Computed values

substitutional Cu on the Ta site in amorphous Ta36Si14N50 (mean over sites) was studied in PBEsol on r²SCAN geometries (remark: not checked against measurements; a learned potential made the glass; some hops don't start from their lowest state; the glass settled further at some sites; only 1 site gave a value; sites were chosen for an easy hop of the host's atom), where its hopping barrier to a neighbouring vacant Ta site equals 0.05 eV.
A C atom (in C3H9Si; bonded to 3 H and Si; one of 3 alike) of reacted SiMe3Cl (split into C3H9Si (on O) and Cl (on In)) on OH-terminated amorphous InGaZnO4 (6.9 OH nm⁻²) (coverage 0.86 per nm²) was studied in r²SCAN ΔSCF on r²SCAN+rVV10 geometries (remark: its lab check passed, but had no case like this; one small patch, and a learned potential made the glass; the surface is metastable, as it has a lower form; other products may be lower), where its carbon 1s ionisation energy referred to the adsorbate-free surface's vacuum level after calibration against a single measured line equals 289.39 eV.
gaseous AlMe2(NHMe) (name: dimethyl(methylamido)aluminium) was studied in binary-encounter-Bethe (BEB) theory on Hartree-Fock orbitals with an ωB97M-V threshold (remark: not checked against measurements), where its total electron impact ionisation cross-section at 70 eV equals 14.3 Å², its total electron impact ionisation cross-section at 100 eV equals 13.8 Å², its total electron impact ionisation cross-section at 200 eV equals 10.8 Å², its total electron impact ionisation cross-section at 500 eV equals 6.21 Å² and its total electron impact ionisation cross-section at 1000 eV equals 3.74 Å².
the Ti + I system (two neutral atoms in free space) (lowest electronic state found, spin-unrestricted) was studied in scalar-relativistic r²SCAN, where its N↑ − N↓ at 1.5 Å separation equals 3, its N↑ − N↓ at 1.6 Å separation equals 1, its N↑ − N↓ at 1.8 Å separation equals 1, its N↑ − N↓ at 2 Å separation equals 3, its N↑ − N↓ at 2.2 Å separation equals 3 and its N↑ − N↓ at 2.4 Å separation equals 3.
Within rev-vdW-DF2, CH2CC adsorbed on Al-terminated θ-CuAl2(001) (remark: the surface itself rearranges) is found to have a shortest adsorbate-to-substrate C–Al bond distance of 1.99 Å, a longest C-C bond length in the adsorbate of 1.46 Å and a d_C–H of the adsorbed species of 1.10 Å.
The reaction GaCl3* + NH3(g) → GaCl3(NH3)* at a top Ga atom (originally bonded to 3 O) on bare β-Ga2O3(010) (1.37 nm² cell) was studied in ωB97M-V//r²SCAN+rVV10 (remark: not checked against measurements; a state may be metastable; the surface is metastable, as it has a lower form), where its ligand-uptake reaction energy equals -0.79 eV.
the gas-phase reaction PbEt3 → PbEt2 + Et was studied in a collision-limit estimate on CCSD(T)//PBE0-D3(BJ) (remark: not checked against measurements), where its log10 k∞ (s⁻¹), upper bound, 200 °C equals 9.5, its log10 k∞ (s⁻¹), upper bound, 300 °C equals 11.2 and its log10 k∞ (s⁻¹), upper bound, 400 °C equals 12.4.
Within CCSD(T)//ωB97X-D3(BJ), cleavage of the InFCl–F bond in gas-phase InF2Cl (remark: not checked against measurements) is found to have a dissociation energy at 0 K of 4.49 eV.
A Cl atom (in Cl2HSi; bonded to Si; one of 2 alike) of reacted SiHCl3 (split into Cl2HSi (on Ge) and Cl (on Si)) on p(2×2) asymmetric-dimer phase of clean Si0.5Ge0.5(100) (coverage 0.82 per nm²) was studied in PBEsol ΔSCF on r²SCAN+rVV10 geometries (remark: its lab check passed, but had no case like this; one random arrangement of the alloy; other products may be lower), where its chlorine 2p3/2 ionisation energy referred to the adsorbate-free surface's vacuum level after calibration against a single measured line equals 204.61 eV.
Within HSE06 on r²SCAN geometries, an H atom (neighbours Zn at 1.58 Å (which has 3 O), Zn at 1.71 Å (4 O); nearest O at 2.51 and 2.73 Å) at an O vacancy holding one H (charge 0; as H on metal; the missing O was bonded to 1 Ga and 2 Zn; nearest metals Zn at 1.5 Å, Zn at 2.1 Å, Ga at 2.7 Å, Ga at 3.0 Å and Ga at 3.4 Å) in amorphous gallium zinc oxide with an atomic Ga:Zn ratio of 1:1 (remark: a learned potential made the glass; this form is never the stable one in HSE06) is found to have a s-orbital spin population in the atom's PAW sphere of 0.002 electrons.
4H hexagonal DyAlO3 (stress-free) was studied in HSE06 on r²SCAN+rVV10 geometries (remark: not checked against measurements; the 4H hexagonal cell's phonons weren't tested), where its energy above the perovskite phase equals 527.0 meV per formula unit.
Within r²SCAN ΔSCF on r²SCAN+rVV10 geometries, an S atom (bonded to H and C, and to Al of the surface) of intact adsorbed EtSH on OH-terminated amorphous Al2O3 (7.2 OH nm⁻²) (coverage 0.90 per nm²) (remark: not checked against measurements; one small patch, and a learned potential made the glass; the surface is metastable, as it has a lower form) is found to have a S 2p3/2 binding energy shift vs. S bound to H and C in gaseous EtSH of 0.24 eV, an initial-state part of the S 2p3/2 shift (relative to S bonded to H and C in gaseous EtSH) of 1.35 eV and a final-state (screening) part of the S 2p3/2 shift (relative to S bonded to H and C in gaseous EtSH) of -1.11 eV.
the formation of Al(N(CH3)2)* and H* from AlH(N(CH3)2)* on the IrAl(110) surface terminated by Al and Ir atoms was studied in harmonic transition-state theory on rev-vdW-DF2 (remark: this method missed its lab check on barriers; a bond is so stretched that an adsorbate may be little more than its pieces), where its lg(k_fwd/s⁻¹) at 200 °C equals 12.2, its lg(k_fwd/s⁻¹) at 300 °C equals 12.4 and its lg(k_fwd/s⁻¹) at 400 °C equals 12.5.
Within r²SCAN+rVV10, a free-standing (100) film of 6 cation layers cut from antipolar orthorhombic (Pbca) HfO2 (indexed on a 10.0 × 5.2 × 5.0 Å cell, at -1.5% biaxial strain, bare) (remark: this method missed its lab check) is found to have a (d_1,2 − d_bulk)/d_bulk for cation planes numbered from the face with higher E_vac of 11.5 %, a (d_2,3 − d_bulk)/d_bulk for cation planes numbered from the face with higher E_vac of -0.2 %, a (d_3,4 − d_bulk)/d_bulk for cation planes numbered from the face with higher E_vac of 0.1 %, a (d_4,5 − d_bulk)/d_bulk for cation planes numbered from the face with higher E_vac of 0.2 % and a (d_5,6 − d_bulk)/d_bulk for cation planes numbered from the face with higher E_vac of -1.8 %.
A Zn atom (bonded to 4 O at 1.92 to 2.06 Å) (the higher in coupling of 2 such) in In-Ga-Zn oxide (amorphous, 1:3:2 metal atomic ratio) (defect-free, quenched sample 3) was studied in DFT-r2SCAN (remark: such values missed their lab check; a learned potential made the glass), where its ⁶⁷Zn quadrupolar coupling constant C_Q equals 32.6 MHz and its EFG tensor asymmetry equals 0.32.
An O atom (neighbours Zn at 2.00 Å (which has 4 O), Zn at 2.06 Å (4 O), In at 2.16 Å (6 O), In at 2.32 Å (5 O)) in amorphous indium zinc oxide with an atomic In:Zn ratio of 1:1 (defect-free, quenched sample 2, 1 eV broadening, energy scale calibrated to ZnO's measured peak) was studied in LAK with a full core hole on r²SCAN geometries (remark: such values missed their lab check; a learned potential made the glass), where its O K-edge XANES onset energy at σ = 0.25 Mb equals 531.42 eV, its center of mass of the O K-edge XAS spectrum between 528 and 548 eV equals 538.15 eV, its O K-edge XANES peak energy (peak 1 of 3) equals 533.7 eV, its O K-edge NEXAFS peak energy (2nd peak out of 3) equals 536.3 eV and its photon energy at the 3rd of 3 O K-edge absorption maxima equals 540.1 eV.
Within rev-vdW-DF2, the band of the torsion of BH2 bonded to Si (one mode per cell) at the reacting site after the step BH3(g) → BH2* + H* (at the two atoms of one dimer (bare Si and bare Si)) on clean (2 × 1) Si(001) surface (2.4 nm² cell) (remark: the product may have lower forms) is found to have a band position (harmonic approximation) of 469 1/cm.
Within DFT-r2SCAN, Pca2₁ Hf0.5Zr0.5O2 with 12.5% B on cation sites, compensated by vacancies on 3.12% of O sites (stress-free, one quasi-random Hf14Zr14B4O62 cell) (remark: not checked against measurements) is found to have a unit-cell parameter a of 5.249 Å, a b-axis lattice parameter of 5.114 Å and a unit-cell dimension along the c axis of 5.024 Å.
Substitutional iron (Fe(Ge)) in Ge (net spin 5 μB at charge -1 and 4 μB at charge -2) was studied in HISS (remark: this method missed its lab check), where its (-/2-) charge transition level above the VBM equals 0.45 eV and its (-/2-) charge transition level below the CBM equals 0.61 eV. Experiment gives Ge (Fd-3m) a defect level above the valence band of 0.47 eV (for Fe, acceptor, second ionization level (E2)) and a defect level below the conduction band of 0.27 eV (for Fe, second acceptor level of double acceptor).
germanium-doped Hf0.5Zr0.5O2 in the polar Pca2_1 phase, Ge on 6.25% of cation sites ((001) film at 0% biaxial strain, one quasi-random Hf15Zr15Ge2O64 cell, single domain, axis 1 the long one and 3 along the polarization as counted from fluorite) was studied in r²SCAN+rVV10, where its frozen-ion piezoelectric stress coefficient e33 equals 0.58 C/m2, its internal-strain part of the piezoelectric stress constant e33 equals -2.35 C/m2 and its clamped-ion elastic constant C33 equals 446 GPa.
Within a mean-field microkinetic model on rev-vdW-DF2 (worse than guessing on published processes), the TiI4/Si2H6 thermal ALD process for TiSi2 on Si-terminated C49 TiSi2(021) (a < c < b setting) (doses: 10 Pa for 2 s then 100 Pa for 10 s, with 5 s purges) (remark: this model missed its lab check; some by-products' volatility is assumed; no growth of TiSi2; that may be false, as this functional puts deposition too far uphill) is found to have a net growth per cycle of silicon at a deposition temperature of 200 °C of 0.079 atoms/nm² and a net growth per cycle of titanium at a deposition temperature of 200 °C of 0.040 atoms/nm².
monoclinic (P21/c) Hf0.5Zr0.5O2 with La on 12.5% of the cation sites and W on 6.25% of the cation sites (stress-free, one quasi-random Hf13Zr13La4W2O64 cell) was studied in r²SCAN+rVV10 (remark: the monoclinic phase is strongly distorted), where its average Z*_Born(La) equals 4.30 e, its average Z*_Born(Hf) equals 5.29 e, its average Z*_Born(Zr) equals 5.33 e, its average Z*_Born(W) equals 7.26 e and its average Z*_Born(O) equals -2.65 e.
Within r²SCAN ΔSCF on r²SCAN+rVV10 geometries, a C atom (in C9H15Pt; bonded to H, 2 C and Pt, and to Ir of the surface; one of 2 alike) of the adsorbed product of the step Pt(MeCp)Me3 → C9H15Pt* + H* (Pt(MeCp)Me3 dissociates at a C-H bond of the ring's methyl) on bare Ir(111) (coverage 0.98 per nm²) (remark: not checked against measurements; the product may have lower forms) is found to have a core-level C 1s binding-energy shift (relative to C bonded to H, 2 C and Pt in gaseous Pt(MeCp)Me3, 1.43, 1.43 and 2.33 Å from its heavy neighbours, after adding the adsorbate-free surface's work function) of 0.25 eV, an initial-state part of the C 1s shift (relative to C bonded to H, 2 C and Pt in gaseous Pt(MeCp)Me3, 1.43, 1.43 and 2.33 Å from its heavy neighbours, after adding the adsorbate-free surface's work function) of 2.41 eV and a final-state (screening) part of the C 1s shift (relative to C bonded to H, 2 C and Pt in gaseous Pt(MeCp)Me3, 1.43, 1.43 and 2.33 Å from its heavy neighbours, after adding the adsorbate-free surface's work function) of -2.16 eV.
A neutral In atom on Si's site in Si(001)-(2×1):Cl (2.36 nm² cell) was studied in r²SCAN+rVV10 (remark: this method missed its lab check), where its E_seg, 9th → 6th layer (negative if favorable) equals -0.03 eV and its segregation energy from the ninth atomic layer to the top atomic layer, with that site's Cl gone to the gas as ½ Cl2 (negative if favourable) equals 1.09 eV.
Within DFT-PBEsol, the band of the O-H stretch of hydrogen-bonded OH bonded to Si (one mode per cell) at the reacting site after the step O-HfCl3* + H2O → O-HfCl2(OH)* + HCl (earlier: HfCl4 binds at O-H and loses Cl as HCl) on α-cristobalite SiO2(101) with 4.9 single silanols per nm² (1.6 nm² cell) (remark: not checked against measurements; the product may have lower forms; rough, from few k-points) is found to have a per-cell infrared absorption intensity summed over x and y in the surface plane of 1700 km/mol.
Within PBE0-D3(BJ)//ωB97X-D3(BJ), the gas-phase dissociative electron attachment e⁻ + NbO(OMe) → Nb(OMe) + O⁻ (remark: not checked against measurements) is found to have a thermochemical reaction threshold ΔE(0 K) of 5.90 eV.
An aluminum–hydrogen defect pair (Al(Si)–H(i)) in sinoite (Si2N2O) (charge +1, spin 1/2, about C1 symmetry, nucleus: H with 1 N at 1.03 Å, part of the defect, 3.11 Å from the atom with the most spin) was studied in DD-PBE0 on HSE06 geometries, where its A_iso(¹H) equals -0.29 MHz, its ¹H dipolar hyperfine coupling T (A∥ = a_iso + 2T) equals 1.91 MHz and its site spin magnetisation (Voronoi-cell integration) equals 0.000 electrons.
Within DFT-r2SCAN, wurtzite GaN containing 16.7 at.% boron relative to total cations (stress-free, one quasi-random Ga40B8N48 cell, single domain) (remark: not checked against measurements) is found to have a stiffness coefficient C11 of 402 GPa, a stiffness coefficient C12 of 140 GPa, a stiffness coefficient C13 of 99 GPa, a stiffness coefficient C33 of 399 GPa and a stiffness coefficient C44 of 109 GPa.
the C + Ti system (two neutral atoms in free space) (lowest electronic state found, relative to the separate atoms) was studied in scalar-relativistic Hartree-Fock (remark: not checked against measurements), where its energy relative to the separated atoms at R = 0.1 Å equals 9702.5 eV, its energy relative to the separated atoms at R = 0.125 Å equals 6813.3 eV, its energy relative to the separated atoms at R = 0.15 Å equals 5025.2 eV, its energy relative to the separated atoms at R = 0.2 Å equals 2961.0 eV, its energy relative to the separated atoms at R = 0.25 Å equals 1856.9 eV and its energy relative to the separated atoms at R = 0.3 Å equals 1225.5 eV.
Within rev-vdW-DF2, SiH3SiH2SiH2* dissociation to SiH2SiH2* + SiH3* over the Ru/Si-terminated CsCl-type RuSi(110) slab (remark: the saddle has no imaginary mode on a rigid slab; an earlier saddle may be higher; further bonds break past the saddle) is found to have a TS bond distance of the cleaving Si–Si bond of 4.24 Å, a transition-state net Bader charge of the adsorbate of 0.15 e and a zero-point energy contribution to the forward activation barrier of -0.09 eV.
Within r²SCAN+rVV10, an O atom (in O3Ru; bonded to Ru) of reacted RuO4 (split into O3Ru (on Rh) and O (on Rh)) on pristine rhodium (111) substrate (coverage 1.01 per nm²) (remark: other products may be lower) is found to have a bond length d(O-Ru) of 1.67 Å and a z coordinate relative to the highest non-hydrogen atom of the slab without adsorbate of 3.3 Å.
Within r²SCAN with HSE06 band edges, tungsten in an interstitial position (W(i)) in hexagonal La2O3 [P-3m1] (in the growth that favours it most, with chemical potentials relative to the elements of 0 eV for W) (remark: a lower state may be missing; not checked against measurements) is found to have a ΔEf(q = +3) with the Fermi energy at the VBM of -4.03 eV, a ΔEf(q = +2) with the Fermi energy at the VBM of -1.17 eV, a ΔEf(q = +1) with the Fermi energy at the VBM of 2.16 eV and a ΔEf(q = 0) with the Fermi energy at the VBM of 6.10 eV.